Calculated properties

Zn3Hg4CdS8 (P3m1, trigonal), neutral vacant mercury site (VHg) (site 3 of 4), 48-atom host supercell, chemical potentials taken from the elemental phases | r²SCAN+D3(BJ) (remark: doubtful: it includes the strain energy of another functional's geometry) | E_f: 2.62 eV
Al4Cu4TeSe3S4 (P1, triclinic) | DFT (r2SCAN) | mean Te–neighbor distance (4 nearest neighbors): 2.555 Å
InAl4P2As3 (Imm2), (100) surface, 8.0 Å film | PBEsol+D3(BJ) | CBM depth below vacuum: 4.18 eV
VSe2, arsenic replacing selenium (As_{Se}) in a sheet, substitution level 1/24 | hybrid DFT (HSE06) | calculated largest Eg near the Fermi energy: 0.583 eV | net μ_spin per cell: 13 μ_B | maximum local spin moment: 1.484 μ_B
Cd5Zn3Hg2S4Se6 (Cm, monoclinic) | PET-OMAD-S (machine-learned potential) | E_form: -0.53 eV per atom
Fe2Si3Ge5As3P5 (P1, triclinic) | DFT (r2SCAN) | E_form: -0.12 eV per atom
RuV3 (Fm-3m, cubic) | DFT (r2SCAN) | lattice parameter along the a axis: 5.945 Å
MgZn6Ga2 (Immm), (010) surface, 14.9 Å film | r²SCAN+D3(BJ) | calculated electronic band gap: 0.00 eV